Computed values

According to r2SCAN meta-GGA, Sr2VO4Cl (space group Pbcm) (at a temperature of 600 K) has a lattice thermal conductivity of 1.3 W/(m K), an isotopically pure lattice thermal conductivity of 1.3 W/(m K), a lattice thermal conductivity in 100 nm grains of 1.2 W/(m K), a lattice thermal diffusivity of 0.58 mm²/s, an isochoric heat capacity of 2.18 MJ/(m³ K) and a heat capacity weighted anharmonic linewidth percent of frequency of 5.6.

At the r2SCAN meta-GGA level, CaZrS3 (space group Pnma) (at 600 K) shows a lattice thermal conductivity of 1.4 W/(m K), an isotopically pure lattice thermal conductivity of 1.4 W/(m K), a lattice thermal conductivity in 100 nm grains of 1.3 W/(m K), a lattice thermal diffusivity of 0.74 mm²/s, an isochoric heat capacity of 1.94 MJ/(m³ K) and a heat capacity weighted anharmonic linewidth percent of frequency of 4.7.

According to r2SCAN meta-GGA, BeGeN2 (space group I-42d) (at a temperature of 300 K) has a lattice thermal conductivity (a) of 74 W/(m K), a lattice thermal conductivity (b) of 74 W/(m K) and a lattice thermal conductivity (c) of 88 W/(m K).

According to r2SCAN meta-GGA, LaAl3(BO3)4 (space group R32) (at 600 K) has a lattice thermal conductivity (a) of 5.2 W/(m K), a lattice thermal conductivity (b) of 5.2 W/(m K) and a lattice thermal conductivity (c) of 4.4 W/(m K).

At the r2SCAN meta-GGA level, Ca2Pt3O8 (space group R-3m) (at a temperature of 300 K) shows a lattice thermal conductivity (a) of 32 W/(m K), a lattice thermal conductivity (b) of 32 W/(m K) and a lattice thermal conductivity (c) of 16 W/(m K).

At the r2SCAN meta-GGA level, MnGeO (space group Imm2) (at a temperature of 300 K) (remark: metallic, and in good metals electrons carry most of the heat; the lattice part leaves out scattering by electrons, so may be too high) shows a lattice thermal conductivity (a) of 2.2 W/(m K), a lattice thermal conductivity (b) of 4.3 W/(m K) and a lattice thermal conductivity (c) of 1.1 W/(m K).

According to r2SCAN meta-GGA, BaCa2MgSi2O8 (space group P-3) (at a temperature of 300 K) has a lattice thermal conductivity of 3.4 W/(m K), an isotopically pure lattice thermal conductivity of 3.4 W/(m K), a lattice thermal conductivity in 100 nm grains of 2.7 W/(m K), a lattice thermal diffusivity of 1.4 mm²/s, an isochoric heat capacity of 2.42 MJ/(m³ K) and a heat capacity weighted anharmonic linewidth percent of frequency of 2.2.

At the r2SCAN meta-GGA level, Ag2In2GeS6 (space group Cc) (at a temperature of 300 K) shows a lattice thermal conductivity of 0.64 W/(m K), an isotopically pure lattice thermal conductivity of 0.64 W/(m K), a lattice thermal conductivity in 100 nm grains of 0.46 W/(m K), a lattice thermal diffusivity of 0.40 mm²/s, an isochoric heat capacity of 1.61 MJ/(m³ K) and a heat capacity weighted anharmonic linewidth percent of frequency of 5.3.